{"formula": "vulcanite (CuTe)", "sg": "Pmmn", "case": "neutral Cu vacancy, 32-atom cell", "xc": "PBE+D3(BJ)", "mean outward displacement of first-shell atoms from the defect site [Å]": -0.088, "maximum host-atom displacement [Å]": 0.165}